DFT results

gaseous SiH3(NH2), name: aminosilane | ωB97M-V//ωB97X-D3(BJ) | ΔE for cation relaxation from the neutral equilibrium structure -0.48 eV
amorphous InGaZnO4 (cooled at 3 K/ps), Ga atom (bonded to 5 O; 3.86 Å from the defect) at interstitial H (charge +1; as a hydroxyl; nearest metals Ga at 2.5 Å, Ga at 2.5 Å, In at 2.7 Å, In at 2.7 Å and In at 3.0 Å) | r2SCAN (remark: not checked against measurements; a learned potential made the glass; without the cell's charged background, about 0.2 eV higher per unit of positive charge; with the core hole its sign may differ) | initial-state Ga 1s binding energy relative to the average for gallium in the defect-free film -0.04 eV | initial-state Ga 1s core-level binding energy shift relative to the same atom in the defect-free structure 0.02 eV
W (Im-3m), Zn on W's site | r2SCAN (remark: the same calculation in PBEsol missed its lab check) | Ω_rel -1.7 Å^3 | strain derivative of the formation energy under tensile biaxial strain in the (110) plane 41 meV/% | formation energy change per unit tensile strain under [100] uniaxial stress 16 meV/%
interstitial H near the interface of amorphous Al2O3 on bixbyite In2O3(001), 7.3 Å into the bixbyite In2O3 from interface 1, bonded to 1 O at charge +1, bonded to 2 In at charge -1 | HISS (remark: one site in one model; its depth differs with its charge; the same calculation in HSE06 missed its lab check) | effective electron correlation energy, U_eff, of the defect in charge state 0 -3.24 eV
hafnium(IV) oxide (HfO2), O recoil, monoclinic baddeleyite structure, axes a < b < c, β = 99°, bonded to 4 Hf, 192-atom cell at 0 K, kicked along [-1 0.34 0.28], 20° from pointing at a bonded neighbour, on a line that passes 0.7 Å from the Hf atom 2.0 Å ahead, one trajectory after a recoil of 29.7 eV | RPBE on r2SCAN geometries (remark: not checked against measurements; the pseudopotentials are a few % off in the closest collision) | highest potential energy of any trajectory frame, referenced to the ideal crystal 21.63 eV
fluorine adatom on free-standing monolayer hexagonal BN | r2SCAN+rVV10 (remark: not checked against measurements) | formation energy of the neutral defect relative to gas-phase F2 -0.76 eV
W at the (11-22)[1-100] symmetric tilt grain boundary of hcp Ru, most favorable segregation site, 1 solute per 0.95 nm² | r2SCAN | solute-to-nearest-Ru distance for the W solute 2.66 Å | net Bader charge of the W solute 0.89 e | W solute Voronoi volume 14.4 Å^3
a Si dangling bond (backed by two Si and one O) near the interface of Al2O3 on Si(001), 0.6 Å into the Si from interface 1, the upper (001) face of Si against Al2O3, total charge 0, reaction: Si• + HF → Si-F + H | LC-ωPBE + transition-state theory with a kT/h prefactor (remark: one path at one site in one model; a route with other bond changes is lower; the released atom ends up bonded, not free; not checked against measurements) | order of magnitude, log10(k/s⁻¹), of the forward rate with zero-point vibrational energy correction at 125 °C -8.2 | order of magnitude, log10(k/s⁻¹), of the forward rate with zero-point vibrational energy correction at 400 °C 0.7 | base-10 logarithm of the reverse rate constant (s⁻¹) including zero-point energy at 125 °C -12.5 | base-10 logarithm of the reverse rate constant (s⁻¹) including zero-point energy at 400 °C -1.9